Within r2SCAN, orthorhombic VBa3N3 (space group Cmcm) (remark: doubtful: the gap is so narrow that the bands may be inverted) is found to have a hole mass (harmonic mean over directions) of 2.701 m_e.

monoclinic Pt3NiSrS5O3 (space group Cm) was studied in r²SCAN+rVV10, where its largest spin moment on one atom equals 1.434 μB.

monoclinic Al4Ga2InSc3N10 (space group C2) was studied in HSE06, where its calculated smallest direct gap equals 3.792 eV.

Within HSE06, cubic perovskite TaSrO3 (space group Pm-3m) is found to have a volume of 13 Å³/atom.

In4Ga2P3As3 (space group P-4m2) was studied in TPSSh, where its calculated band gap equals 0.9 eV.

Within r2SCAN, KScHf2O6 (space group P4/mmm) (at 6 GPa) is found to have a calculated band gap of 2.2 eV.

monoclinic TaLaSrBaO6 (space group Cm) was studied in sX-LDA, where its calculated band gap equals 4.9 eV.

orthorhombic GdBaGe2 (space group Cmcm) was studied in HSE06 (remark: doubtful: it includes the strain energy of another functional's geometry), where its energy of formation equals -0.7 eV/atom.

Within PET-MAD-S 1.6 (machine-learned potential), B13P2 (space group R-3m) is found to have an energy of formation of 0.0 eV/atom. In experiments on it, the formation enthalpy is -167 kJ/mol, or -0.115 eV/atom (298 K).

Within r²SCAN+rVV10, trigonal Mo2Sn3SSe9 (space group P3m1) is found to have a density of 6.043 g/cm³, a mean distance to the nearest neighbour of 2.627 Å, a lattice constant a of 3.652 Å, a lattice constant c of 30.70 Å and a mean distance from the Mo site to its 6 nearest neighbours of 2.595 Å.

tetragonal MoTa7 (space group I4/mmm) (+1% biaxial strain parallel to (001)) was studied in r2SCAN (remark: doubtful), where its energy relative to the unstrained cell equals 2.213 meV/atom.

rhombohedral SnCd4S2Se3 (space group R-3m) was studied in r2SCAN, where its energy of formation equals -0.6 eV/atom.

monoclinic C3H6N8O (space group P2_1/c) (at p = 4 GPa) was studied in r²SCAN+D3(BJ), where its calculated band gap equals 3.1 eV.

Within MACE-MPA-0 (machine-learned potential), rhombohedral Pb4SnSe5 (space group R-3m) is found to have an energy of formation of -0.5 eV/atom.

Within rVV10, triclinic C34H42N6NiS4 (space group P-1) (at p = 1 GPa) (remark: doubtful: the cell isn't fully relaxed; without LO-TO splitting) is found to have a top optical phonon of 3158 cm-1.

orthorhombic zirconium orthogermanate (space group Cmmm) was studied in PBEsol, where its lowest optical phonon at the zone centre (negative if imaginary) equals 122.8 cm⁻¹, its mean electronic relative permittivity equals 4.937 and its long-wavelength refractive index (mean over directions) equals 2.222.

orthorhombic Sn2Cr (space group Fddd) was studied in r2SCAN, where its energy of formation equals 0.3 eV/atom.

Within PET-OMat-S (machine-learned potential), monoclinic PtBaP6 (space group C2/m) (remark: without LO-TO splitting) is found to have a top optical phonon of 454 cm-1.

Within HSE06, monoclinic SnZrHf2Te6S2 (space group P2/m) is found to have a calculated band gap of 0.0 eV.

Ru2PtMn (space group Pmmm) was studied in HSE06, where its net moment equals 0.0 μB/atom.

Within PBEsol, SrAlGeH (space group P3m1) (+1% biaxial strain in the (10-10) plane) is found to have a calculated smallest direct gap of 1.240 eV.

Within r²SCAN+D3(BJ), monoclinic BiAs7S12 (space group Pm) (remark: doubtful: the reference from which the result counts may be unsound) is found to have an energy of formation of -0.2 eV/atom.

Within PBEsol, trigonal Pt2TaS2Se4 (space group P3m1) (under uniaxial strain of +2% in the [11-20] direction) is found to have a calculated band gap of 0.0 eV.

Na3PuO4 (space group Fmmm) (+3.6% biaxial strain in the (001) plane) was studied in AM05+U, where its net moment equals 0.4 μB/atom.

Within PBEsol, orthorhombic AgCoBa2N2 (space group Pmmm) is found to have a volume of 20 Å³/atom.

Within HSE06, full-Heusler AlFeCo2 is found to have a calculated band gap of 0.0 eV.

hexagonal SnMn3Ge2 (space group P6/mmm) was studied in SevenNet-0 (machine-learned potential) (remark: without LO-TO splitting), where its top optical phonon equals 272 cm-1.

B2 AuTi was studied in r2SCAN, where its calculated band gap equals 0.0 eV.

Within HISS, orthorhombic Ni4Zr3Ge2Si2 (space group Immm) ((010) in-plane biaxial strain of +3%, no out-of-plane cell relaxation) is found to have a density of states within about 0.4 eV of the Fermi level of 0.267 states/eV per atom, an energy relative to the unstrained cell of 32.50 meV/atom and a mean in-plane stress, positive in tension of 11.18 GPa.

Within PET-OMAD-S (machine-learned potential), ScMoN2 (space group R-3m) is found to have a volume of 10 Å³/atom.

tetragonal ordered In0.8Ga0.2N (space group I4/m) (under uniaxial strain of -0.8% in the [100] direction) was studied in PBEsol, where its volume equals 12 Å³/atom.

tetragonal Pb2In6Ba (space group P4/mmm) was studied in r²SCAN+SOC, where its density of states within about 0.2 eV of the Fermi level equals 0.475 states/eV per atom.